Compound, Symmetry, Case, experimental value, Method, Calculated band gap [eV]
Y₃PdZn₂Al₃, P6̄2m, -, -, MS-B86bl, 0.00
C40 WAl₂, -, at 4 GPa, -, GGA-PBEsol, 0.00
Ca2B2SiO7, P-421m, -1% uniaxial strain along [100], -, DFT-LDA, 5.82
LaPdSb, P6₃/mmc, -, -, HSE, 0.00
As2Ga2S3Te3, R3m, on the lattice of Sb2Ga2S3Te3, -, HSE, 0.49
CsCl-type TaRu, -, -, -, PBEsol+DMFT, 0.00
Si₈Ge₃C₃Sn₂, Pm, at 3 GPa, -, WC, 0.00
HfTaTi₂O₈, C2/m, ε_biax = +4.5% in the (001) plane, -, HSE, 0.00
Tl₂ZnF₄, I4/mmm, "+2% (001) biaxial strain, out-of-plane dimension fixed", -, GGA-PBEsol, 3.53
Rb₄Te₃Se, Pm, ε_biax = -1.5% in the (001) plane, -, HSE, 1.60
NbPtCu4, F-43m, +3.6% biaxial strain in the (001) plane, -, HSE, 0.00
rutile NiF₂, -, -, band gap = 9.0 eV, HSE, 5.99
Pd2CuAuZn, Cmcm, on the lattice of Pd2AgAuZn, -, r²SCAN, 0.00
C₈H₂₈F₆N₂O₄V₂, P1̄, at 1 GPa, -, DD-r2SCANH, 8.22
K4NiPdS4, C2/m, -2.4% biaxial strain in the (001) plane, -, BLYP, 0.78
Li2YScTe4, P2/m, -, -, WC, 0.54
C, R3̄m, +1% [0001] uniaxial strain, unstrained C (phase not stated): band gap = 5.4 eV, HSE12s, 0.00
BaPtGe₂, R3̄m, lattice parameters set to BaNiGe₂ values, -, GGA-PBEsol, 0.00
Co₃Bi, I4/mmm, -, -, GGA-PBEsol, 0.00
C₁₈H₁₀Cl₂O₂Se₂, P1̄, at 1 GPa, -, HSE06+D3, 1.82
VRu₃, P6₃/mmc, -, -, BLYP, 0.00
Ba₂IrCuO₆, I4/m, ε_biax = +3% in the (100) plane, -, vdW-DF-C09, 0.00
Zn₄Sn₃SiP₈, C2, ε_biax = +1.2% in the (001) plane, -, vdW-DF3-opt2, 0.89
PdAu₆Sn, I4/mmm, -, -, HSE, 0.00
orthorhombic WO₃, Pbcn, ε_biax = -3% in the (001) plane, unstrained WO3 (P21/c): band gap = 2.8 eV (approximate), HSEsol, 2.73
Pb₃MgSe₄, R3̄m, +1.5% [11̄00] uniaxial strain, -, HSE, 0.79
post-aragonite CaCO₃, -, -, -, HSE, 6.28
MgLa2Li3Al4, P-4m2, on the lattice of MgLa2Zn3Al4, -, HSE, 0.00
YFeC₂, P4/nmm, -, -, HSE03, 0.00
C₂HgN₂Te₂, Cmce, -, -, r²SCAN, 0.00
C₁₈H₁₀Cl₂N₂, P2₁/c, -, -, HSE06+D3, 2.92
ScIrCoB₂, I4̄m2, -, -, PBEsol+DMFT, 0.00